- α-quartz SiO2(0001) with 9.7 geminal silanols per nm², reaction O-H* + InMe3 → O-InMe2* + CH4 (first ligand exchange), slab model with a 1.44 nm² lateral cell: transition-state theory on RPBE//r2SCAN+rVV10 (remark: r2SCAN+rVV10 missed its lab check on barriers) log10 r (r in s⁻¹ per free site), from the gas phase at 1 Torr and 100 °C -10.6, log10 r (r in s⁻¹ per free site), from the gas phase at 1 Torr and 200 °C -8.3, log10 r (r in s⁻¹ per free site), from the gas phase at 1 Torr and 300 °C -6.8, log10 r (r in s⁻¹ per free site), from the gas phase at 1 Torr and 400 °C -5.8